Computed values

| crystal | symmetry | method | shear modulus (Hill average) [GPa] | Young's modulus (Hill average) [GPa] | Poisson's ratio (Hill average) | longitudinal speed of sound in a polycrystal [km/s] | transverse speed of sound in a polycrystal [km/s] | elastic Debye temperature [K] |
|---|---|---|---|---|---|---|---|---|
| ordered Mg₀.₈Hg₀.₂O | #12 | PET-MAD-S 1.6 (machine-learned potential) | 71.84 | 184.5 | 0.284 | 6.293 | 3.457 | 525.0 |